First-principles data

[LDA] SbInSeTe₂ [R3m], two-dimensional crystal, 2 layers (remark: doubtful): electron affinity χ = 4.47 eV
[r²SCAN] TiCrIrZn [F4̄3m]: calculated band-gap energy = 0.00 eV
[HISS] Sc₂S₂Te(010) surface [Immm], 7.6 Å film: calculated band-gap energy = 2.40 eV
[PBEsol] Sr₃RuFe₂O₉ [P3̄m1]: D(E) averaged from about 0.4 eV below to about 0.4 eV above E_F = 0.408 states/eV per atom, spin polarisation near the Fermi level = 23.32 %, maximum local spin moment = 2.837 μ_B
[r²SCAN] Ga3NAsSb [Imm2], (010) surface, 9.8 Å film: surface formation energy = 0.32 J/m2
[vdW-DF3-opt2] KCd₂F₅ [Immm], F-site Br (3-fold site), 1 in 20 (remark: doubtful: it includes the strain energy of another functional's geometry): substitution energy = 2.72 eV
[PBEsol] FeOsIn₆ [Pmn2₁] (remark: doubtful: the gap is so narrow that the bands may be inverted): average electron effective mass = 0.70 mₑ
[r2SCAN+SOC] Pd₂Ag₇(0001) surface [P3̄1m], 20.8 Å film (remark: doubtful): work function φ = 4.42 eV
[HSE06] LaScC [Pmmn], La-site Ba, 1 in 12: D(E) averaged from about 0.4 eV below to about 0.4 eV above E_F = 0.574 states/eV per atom
[PBEsol] Sn₃Si₁₁ [I4̄m2]: D(E) averaged from about 0.4 eV below to about 0.4 eV above E_F = 0.071 states/eV per atom
[r2SCAN+rVV10] SnPtS₂Te₂ [P3m1]: D(E) averaged from about 0.4 eV below to about 0.4 eV above E_F = 0.243 states/eV per atom
[PBEsol] Cd₅ZnTe₆(101̄0) surface [P31m], 6.8 Å film: electron affinity χ = 3.60 eV
[r²SCAN] Sc₈MnFeAl₆ [I4/mmm]: D(E) averaged from about 0.4 eV below to about 0.4 eV above E_F = 0.569 states/eV per atom, spin polarisation near the Fermi level = -17.97 %, maximum local spin moment = 3.763 μ_B, Sc₄FeAl₃–Sc₄MnAl₃ mixing energy (P4/mmm endmembers as reference) = -8.808 meV atom⁻¹
[r2SCAN+D3(BJ)] Sc₃PdAl₃Si₂ [P6̄2m]: E_f = -0.87 eV atom⁻¹
[PET-OMat-S (machine-learned potential)] NiAgCu₂Al₆ [Cm] (remark: without LO-TO splitting): top zone-centre optical mode = 370 cm⁻¹
[HSE06] HgIn₄P₄S [R3m], In-site Ge (site 2 of 4), 1 in 16: calculated widest gap in the density of states around E_F = 0.821 eV, calculated gap between the highest occupied and lowest unoccupied levels = 0.000 eV
[PBEsol] CaZrO₃, thin film exposing the (010) face, about 10 Å thick (on the ordered crystal's own axes), with Sr for the outermost Ca: electron affinity χ = 1.12 eV
[PET-OMat-S (machine-learned potential)] Pb₇S₃Se₄ [C2/m], neutral S on the Se site (site 2 of 2), 42-atom cell, from the pure elements: ΔE_f = 0.05 eV
[PET-OMat-S+D3(BJ) (machine-learned potential)] Rb₂TiBr₂Cl₄ [I4/mmm]: E_f = -1.99 eV atom⁻¹
[PBEsol+SOC] rock-salt USb(001) surface, 9.1 Å film: D(E) averaged from about 0.2 eV below to about 0.2 eV above E_F = 3.055 states/eV per atom, maximum local spin moment = 2.071 μ_B, magnitude of the largest atomic orbital magnetic moment = 3.199 μ_B
[PET-MAD-S 1.6 (machine-learned potential)] Ti₂IrPtCu₂Al₂ [P4̄m2], Al-site Pb, 1 in 8: substitution energy = 2.13 eV
[r²SCAN] MgBi2O6 [P42/mnm], Mn substituting for Bi, 1 in 8: substitution energy = -1.00 eV
[vdW-DF-cx] BaIrO₂ [Cmcm]: atomic volume = 17.1 Å³ per atom
[rev-vdW-DF2] SrCd₂Ge₂(100) surface [I4/mmm], 4.5 Å film (remark: doubtful: it includes the strain energy of another functional's geometry): surface formation energy = 0.76 J/m2
[PET-OMat-S (machine-learned potential)] FeCoSb₄(110) surface [P2/m], 5.6 Å film: surface formation energy = 0.45 J/m2
[HSE06] GeSi13 [R3], neutral H interstitial, 28-atom cell: calculated widest gap in the density of states around E_F = 1.003 eV, calculated gap between the highest occupied and lowest unoccupied levels = 0.000 eV
[PET-OMat-S (machine-learned potential)] Ti₅C₃P₂ [R3̄m], neutral Ti vacancy (site 2 of 3), 40-atom cell, from the pure elements: ΔE_f = 5.27 eV
[MS1] UNCl [P4/nmm], (100) surface, 3.8 Å film: magnetic moment = 0.67 Bohr magnetons per atom
[HSE06] Hf₂Mn₃Ge [R3̄m], neutral Hf vacancy, 24-atom cell, from the pure elements (remark: doubtful: it includes the strain energy of another functional's geometry): ΔE_f = 2.42 eV
[PBEsol] CsMnInCl6 [P312], (11-20) surface, 6.5 Å film: electron affinity χ = 4.22 eV
[r²SCAN] RhPt₂Cu₈ [C2/m]: atomic volume = 12.5 Å³ per atom
[r²SCAN] CaMg₄Rh [Pmma]: a-axis length = 8.677 Å, cell length b = 4.244 Å, c-axis lattice parameter = 7.507 Å